{"formula": "aqueous-phase reaction of HF plus HCl with the low-k SiCOH model cluster Si(OSiH3)(CH3)2–OSiH3 that breaks the Si–O bond", "case": "associative reaction path, 1 M etchant as a preformed complex, 3 added explicit waters", "xc": "ωB97M-V/C-PCM//B3LYP-D4", "remark": "this method missed its lab check; the change with temperature is unreliable", "log10 of the reaction rate per bond in 1/s from the Eyring equation at 80 °C with the preassociated etchant complex at 1 M": -0.8}
{"formula": "breaking of the In-N bond in a cluster model of InN, In(OH)2(H2O)-NH2, on reaction with HCl in the aqueous phase", "case": "3 extra explicit H2O, [preassociated etchant] = 1 M, via initial coordination of the entering group to the metal", "xc": "r2SCAN-D4/SMD//B3LYP-D4", "remark": "this method missed its lab check; the change with temperature is unreliable; the metal has fewer neighbors than in many solids, so may react far more easily than its film; the metal may hold too few waters; ωB97M-V's barriers on metals are below measured ones", "log10 of the reaction rate per bond in 1/s from the Eyring equation at 80 °C with the preassociated etchant complex at 1 M": 5.1}
{"formula": "aqueous cleavage of the Si-O bond of Si(OSiH3)2(O⁻)-OSiH3 (a cluster model of SiO2 in an alkali) by F⁻", "case": "3 additional explicit water molecules, 1 M etchant, associative mechanism", "xc": "PBE0-D3(BJ)/SMD//B3LYP-D4", "remark": "this method missed its lab check; the change with temperature is unreliable; a structure keeps a stray imaginary mode; continuum solvation is poor at so high a charge", "log₁₀(k_TST/s⁻¹) per bond (80 °C, [etchant] = 1 M)": -0.9}
{"formula": "aqueous cleavage of the Ge-Ge bond of GeH-Ge at a corner of a ten-atom cage cut from germanium and capped with H, as on a (111) face (a cluster model of germanium) by F⁻", "case": "3 additional explicit water molecules, 1 M etchant, direct pathway without adduct formation", "xc": "PBE0-D3(BJ)/SMD//B3LYP-D4", "remark": "this method missed its lab check; the change with temperature is unreliable; ωB97M-V's barriers for Ge and SiGe are far above those from measured etch rates", "log₁₀(k_TST/s⁻¹) per bond (80 °C, [etchant] = 1 M)": -13.5}
{"formula": "the aqueous cleavage of the Si-F bond of Si(SiH3)3-F (a cluster model of silicon after a halogen's etch) by acid hydrolysis with H3O⁺", "case": "4 further explicit waters, etchant at 1 mol/L, associative path", "xc": "PBE0-D3(BJ)/SMD//B3LYP-D4", "remark": "this method missed its lab check; the change with temperature is unreliable; rough, as its top isn't a saddle; probably too high, as the hydronium must stay beside the bond", "log₁₀(k_TST/s⁻¹) per bond (80 °C, [etchant] = 1 M)": 0.2, "log₁₀(k_TST/s⁻¹) per bond (160 °C, [etchant] = 1 M)": 1.2}
{"formula": "Ga-O bond cleavage by H3PO4 in aqueous solution in Ga(OH)2(H2O)-OSn(OH)3 (a cluster model for In, Ga, Zn or Sn oxides such as IGZO or ITO)", "case": "pathway with the entering group first bound to the metal, at 1 M etchant with 3 more explicit waters", "xc": "ωB97M-V/C-PCM//B3LYP-D4", "remark": "this method missed its lab check; the change with temperature is unreliable; rough, as its top isn't a saddle; the metal has fewer neighbors than in many solids, so may react far more easily than its film; the metal may hold too few waters; ωB97M-V's barriers on metals are below measured ones; forms with a further bridge, which can be much lower, were left out", "log₁₀(k_TST/s⁻¹) per bond (80 °C, [etchant] = 1 M)": 7.7, "log₁₀(k_TST/s⁻¹) per bond (160 °C, [etchant] = 1 M)": 8.7}
{"formula": "In-Sb bond oxidation in an aqueous medium with Br2 as the oxidizing agent (InSb represented by an In(OH)2(H2O)-SbH2 cluster)", "case": "1 M etchant, +3 explicit H2O, multi-step oxidation", "xc": "r2SCAN-D4/SMD//B3LYP-D4", "remark": "this method missed its lab check; the change with temperature is unreliable; the metal has fewer neighbors than in many solids, so may react far more easily than its film; the metal may hold too few waters; ωB97M-V's barriers on metals are below measured ones", "log₁₀(k_TST/s⁻¹) per bond (80 °C, [etchant] = 1 M)": 8.2}
{"formula": "aqueous cleavage of the Si-O bond of Si-OH at a corner of the cage Si4O6, whose other corners bear H (a cluster model of SiO2) by HF2⁻", "case": "3 additional explicit water molecules, 1 M etchant, associative mechanism", "xc": "PBE0-D3(BJ)/SMD//B3LYP-D4", "remark": "this method missed its lab check; the change with temperature is unreliable", "log₁₀(k_TST/s⁻¹) per bond (80 °C, [etchant] = 1 M)": 5.7}
{"formula": "Al–N bond cleavage in Al(OH)2(H2O)-NHAl(OH)2(H2O) (AlN cluster model) by HF2⁻ and NH4⁺ in aqueous solution", "case": "3 extra explicit H2O, [preassociated etchant] = 1 M, via initial coordination of the entering group to the metal", "xc": "r2SCAN-D4/SMD//B3LYP-D4", "remark": "this method missed its lab check; the metal has fewer neighbors than in many solids, so may react far more easily than its film; the metal may hold too few waters; ωB97M-V's barriers on metals are below measured ones; forms with a further bridge, which can be much lower, were left out", "log10 of the reaction rate per bond in 1/s from the Eyring equation at 25 °C with the preassociated etchant complex at 1 M": 5.3}
{"formula": "reaction of the OH⁻ anion with Si(OSiH3)(OH)2–OSiH3 (model compound for SiO2) that cleaves the Si–O linkage in water", "case": "no additional explicit H2O molecules, 1 mol/L etchant, associative route", "xc": "PBE0-D3(BJ)/SMD//B3LYP-D4", "remark": "this method missed its lab check; the change with temperature is unreliable; with so few waters the barrier may be far off", "log₁₀(k_TST/s⁻¹) per bond (80 °C, [etchant] = 1 M)": 3.4}
{"formula": "breaking of the Si-O bond in a cluster model of SiO2, Si(OH)2F-OSiH3, on reaction with HF in the aqueous phase", "case": "1 explicit waters beyond the reactants, c(etchant) = 1 mol/L, associative", "xc": "ωB97M-V/C-PCM//B3LYP-D4", "remark": "this method missed its lab check; the change with temperature is unreliable", "log₁₀(k_TST/s⁻¹) per bond (80 °C, [etchant] = 1 M)": 1.7}
{"formula": "the aqueous cleavage of the Sc-O bond of Sc(OH)2(H2O)-OSc(OH)2(H2O) (a cluster model of Sc2O3) by HF with H3O⁺", "case": "3 further explicit waters, etchant at 1 mol/L, its parts already together, a path on which the metal first binds the new group", "xc": "ωB97M-V/C-PCM//B3LYP-D4", "remark": "this method missed its lab check; the change with temperature is unreliable; the metal has fewer neighbors than in many solids, so may react far more easily than its film; the metal may hold too few waters; ωB97M-V's barriers on metals are below measured ones; forms with a further bridge, which can be much lower, were left out", "log10 of the reaction rate per bond in 1/s from the Eyring equation at 80 °C with the preassociated etchant complex at 1 M": 5.9}